Simulation summary

With PBE0-D3(BJ)//ωB97X-D3(BJ), we obtain for the gas-phase ion-pair formation e⁻ + Zn(MeCp)2 → Zn(MeCp)⁺ + MeCp⁻ + e⁻ (remark: not checked against measurements) a 0 K thermochemical limit for the reaction of 8.29 eV.
With r²SCAN, we obtain for an O atom (bonded to 2 In and 1 Zn; 3.12 Å from the defect) at interstitial H (charge +1; as a hydroxyl; nearest metals Zn at 2.4 Å, In at 2.7 Å, In at 2.9 Å, In at 2.9 Å and In at 2.9 Å) in In-Ga-Zn oxide (amorphous, 5:1:3 metal atomic ratio) (remark: not checked against measurements; a learned potential made the glass; includes a lasting rearrangement of the glass; without the cell's charged background, about 0.2 eV higher per unit of positive charge; with the core hole its sign may differ) an initial-state contribution to the O 1s binding energy shift from the average over O atoms in the defect-free film of -0.66 eV and a defect-induced initial-state shift in the O 1s binding energy of the same atom of -0.10 eV.